First-principles data

We ran r²SCAN ΔSCF on r²SCAN+rVV10 geometries on a surface O atom (bonded to H and Zn, and to Zn of the adsorbate; 0.6 Å above the adsorbate-free surface's top heavy atom) beside the adsorbed product of the step O-H* + ZnMe2 → O-ZnMe* + CH4 on hydroxyl-terminated wurtzite ZnO(0001) with bridging OH at a surface density of 5.6 nm⁻² (adsorbate coverage of 0.92 per nm²) (remark: its lab check passed, but had no case like this; the slab has an unscreened polarization field; the slab's own field lowers the top's lines by roughly 0.2 eV against the substrate's; the product may have lower forms) and found that its EB(O 1s) (adsorbate-free surface E_vac = 0, calibrated to one experimental line) is 534.58 eV, its O 1s BE shift from the substrate signal is 1.30 eV and its initial-state O 1s chemical shift referenced to the substrate signal is 0.15 eV.
We ran RPBE ΔSCF on r²SCAN+rVV10 geometries on an O atom (bonded to 3 Ta of the surface; one of 2 alike) of reacted O2 (split into 2 × O (on Ta)) on bare Ta(110) surface (adsorbate coverage of 0.81 per nm²) (remark: other products may be lower) and found that its binding energy of the O 1s photoemission line (zero at the Fermi level, calibrated using one measured line) is 530.62 eV.
We ran r²SCAN ΔSCF on an O atom (bonded to 1 Al at 1.71 Å and 2 Zr at 1.99 to 2.74 Å; bonded to the added Al; 2.1 Å into the monoclinic ZrO2(010) from the electrode's outer plane) at Al on Ti's site (1.0 Å outside the electrode's outer plane) in a stack of monoclinic ZrO₂(010) slab contacted on both sides by TiN(001), with a surplus of 5.5 O atoms nm⁻² (remark: atoms' shifts narrowly missed their lab check; one small model of the interface; atoms move off their sites; the oxide's binding energies are probably too high) and found that its O 1s CEBE (zero at EF, scale calibrated to one measured line) is 530.34 eV.
We ran r²SCAN ΔSCF on r²SCAN+rVV10 geometries on an O atom (bonded to C and Si, and to Hf of the surface) of intact adsorbed SiMe3(OMe) on clean monoclinic HfO₂(-111) surface (adsorbate coverage of 0.76 per nm²) (remark: its lab check passed, but had no case like this) and found that its EB(O 1s) (adsorbate-free surface E_vac = 0, calibrated to one experimental line) is 538.28 eV, its O 1s BE shift from the substrate signal is 2.80 eV, its initial-state O 1s chemical shift referenced to the substrate signal is 1.58 eV and its final-state relaxation term in BE(O 1s) − BE(substrate O 1s) is 1.22 eV.
When a surface O atom (bonded to 3 Zr, and to W of the adsorbate; 0.8 Å below the adsorbate-free surface's top heavy atom) beside intact adsorbed WF6 on hydroxylated monoclinic ZrO2(-111), with 4.5 bridging OH per nm² (coverage 0.75 per nm²) is calculated with PBEsol ΔSCF on r²SCAN+rVV10 geometries (remark: its lab check passed, but had no case like this; a bond of the surface opens), the EB(O 1s) (adsorbate-free surface E_vac = 0, calibrated to one experimental line) is 535.65 eV and the O 1s BE shift from the substrate signal is 0.82 eV.
When an O atom (in C2H6O3P; bonded to C and P; one of 2 alike) of the adsorbed product of the step O-H* + PO(OMe)3 → O-PO(OMe)2* + MeOH on α-cristobalite SiO₂(101) surface with 4.9 single silanol groups per nm² (adsorbate coverage of 0.61 per nm²) is calculated with PBEsol ΔSCF on r²SCAN+rVV10 geometries (remark: its lab check passed, but had no case like this; the product may have lower forms), the EB(O 1s) (adsorbate-free surface E_vac = 0, calibrated to one experimental line) is 539.38 eV and the O 1s BE shift from the substrate signal is 1.44 eV.
When a surface O atom (bonded to H and Al, and to Al of the adsorbate; donating an H bond to O; level with the adsorbate-free surface's top heavy atom) beside intact adsorbed AlMe3 on AlN(10-10) with one OH on each surface Al atom and one H on each surface N atom (adsorbate coverage of 1.08 per nm²) is calculated with r²SCAN ΔSCF on r²SCAN+rVV10 geometries (remark: its lab check passed, but had no case like this; the surface is metastable, as it has a lower form), the EB(O 1s) (adsorbate-free surface E_vac = 0, calibrated to one experimental line) is 536.94 eV.
We ran HSE06 ΔSCF on r²SCAN+rVV10 geometries on a surface O atom (bonded to Si, and to Si of the adsorbate; level with the adsorbate-free surface's top heavy atom) beside the adsorbed product of the step O-H* + SiH2(NEt2)2 → O-SiH2(NEt2)* + HNEt2 on (2×1)-reconstructed Si(100) surface with one Si–OH and one Si–H per dimer, all Si–OH on the same side of the row (adsorbate coverage of 0.85 per nm²) (remark: its lab check passed, but had no case like this; the surface is metastable, as it has a lower form; the product may have lower forms) and found that its EB(O 1s) (adsorbate-free surface E_vac = 0, calibrated to one experimental line) is 536.13 eV.
We ran HSE06 ΔSCF on r²SCAN+rVV10 geometries on an O atom (in C2H3O2; bonded to C; accepting an H bond from N) of reacted acetic acid (split into C2H3O2 (on Si) and H (on N)) on amorphous Si3N4 with 4.3 F and 4.3 NH per nm² (coverage 0.86 per nm²) (remark: its lab check passed, but had no case like this; one small patch, and a learned potential made the glass; the surface is metastable, as it has a lower form; other products may be lower) and found that its EB(O 1s) (adsorbate-free surface E_vac = 0, calibrated to one experimental line) is 537.07 eV.
We ran RPBE ΔSCF on r²SCAN+rVV10 geometries on an O atom (bonded to 3 Al of the surface) of reacted W(CO)6 (split into C6O5W (on Al) and O (on Al)) on bare Al(111) (coverage 0.91 per nm²) (remark: its lab check passed, but had no case like this; other products may be lower) and found that its binding energy of the O 1s photoemission line (zero at the Fermi level, calibrated using one measured line) is 530.90 eV.
We ran HSE06 ΔSCF on r²SCAN+rVV10 geometries on an O atom (in C2H7GaNO; bonded to H and Ga; accepting an H bond from O) of the adsorbed product of the step O-Ga(NMe2)2* + H2O → O-Ga(NMe2)(OH)* + HNMe2 (earlier: Ga(NMe2)3 monomer binds at O-H and loses NMe2 as HNMe2) on amorphous InGaZnO4 with 6.9 OH per nm² (coverage 0.86 per nm²) (remark: its lab check passed, but had no case like this; one small patch, and a learned potential made the glass; the surface is metastable, as it has a lower form; the product may have lower forms) and found that its EB(O 1s) (adsorbate-free surface E_vac = 0, calibrated to one experimental line) is 536.85 eV and its O 1s BE shift from the substrate signal is 2.31 eV.
We ran PBEsol ΔSCF on r²SCAN+rVV10 geometries on a surface O atom (bonded to 3 Mo, and to Hf of the adsorbate; 0.1 Å above the adsorbate-free surface's top heavy atom; one of 2 alike) beside intact adsorbed Hf(NEtMe)4 on O-covered Mo(110) (0.50 ML, threefold sites, 2×1) (adsorbate coverage of 0.55 per nm²) (remark: its lab check passed, but had no case like this; at best metastable, as a reacted form is lower) and found that its binding energy of the O 1s photoemission line (zero at the Fermi level, calibrated using one measured line) is 530.83 eV.